Formula	Space group	Theory	Calculated lowest direct bandgap [eV]
C₁₈H₁₅Br₂NO₂	Pc, no. 7	r²SCAN+rVV10	2.43